Crystal, Space group, Theory, Enthalpy of formation [eV/atom]
trigonal BaPa2O6, "P-3m1, No. 164", DFT-r2SCAN, -3.79
orthorhombic Sc4SiSe2, "Cmcm, No. 63", DFT-r2SCAN, -1.27
orthorhombic Sr3Ag2Ge3, "Cmcm, No. 63", DFT-r2SCAN, -0.53
tetragonal BaCaLa2Rh, "P4/mmm, No. 123", DFT-r2SCAN, -0.31
cubic YScRhIr, "F-43m, No. 216", DFT-r2SCAN, -0.95
cubic K2CePuO6, "Fm-3m, No. 225", DFT-r2SCAN, -2.79
monoclinic SrNi3Cu9, "C2/m, No. 12", DFT-r2SCAN, 0.01
tetragonal Y2NiAl4Ge2, "I4/mmm, No. 139", DFT-r2SCAN, -0.69
tetragonal Ca2Sc2Bi2As, "I4/mmm, No. 139", r2SCAN+rVV10, -1.03
monoclinic KCu4F8, "C2/m, No. 12", r2SCAN+U, -1.91
tetragonal NiRhSn4, "P4/mmm, No. 123", DFT-r2SCAN, -0.28
HfCo4B, P6/mmm, DFT-r2SCAN, -0.23
triclinic Ni2Rh5Ir2, "P-1, No. 2", DFT-r2SCAN, 0.02
K3ErSi2O7, P63/mcm, DFT-r2SCAN, -2.96
tetragonal CaHfRh4Si4, "P4/mmm, No. 123", DFT-r2SCAN, -1.00
trigonal Ba3MgTc2O9, "P-3m1, No. 164", DFT-r2SCAN, -2.55
rhombohedral Er2Rh3Si, "R-3m, No. 166", DFT-r2SCAN, -1.07
C29H32N4O4, I-4, r2SCAN+rVV10, -0.14
monoclinic CsKZnI4, "P21/m, No. 11", r2SCAN+rVV10, -1.32
Ta2Pd3Pt4, C2/m, DFT-r2SCAN, -0.62
tetragonal Pd9PtAg2, "P4/mmm, No. 123", DFT-r2SCAN, -0.02
Ag2PtBr5, Cmcm, r2SCAN+rVV10, -0.35
monoclinic TaTe2 (tantalum ditelluride), "C2/m, No. 12", r2SCAN+rVV10, -0.39
Sr4Rh2Zn3, C2/m, DFT-r2SCAN, -0.33
orthorhombic Tb2Co3Ga9, "Cmcm, No. 63", DFT-r2SCAN, -0.47
Mg2Pt9Ge, P4/mmm, DFT-r2SCAN, -0.51
Sr2PbCl6, P42/mnm, r2SCAN+rVV10, -2.36
monoclinic Ba8Rh3Au2, "C2/m, No. 12", DFT-r2SCAN, -0.37
monoclinic Au3InSn, "P21/m, No. 11", DFT-r2SCAN, -0.11
monoclinic ZnCoF4, "C2/c, No. 15", r2SCAN+U, -2.42
tetragonal VNi15Sb4, "P4/mmm, No. 123", DFT-r2SCAN, -0.10
Ra4PoI5, Immm, r2SCAN+rVV10, -1.81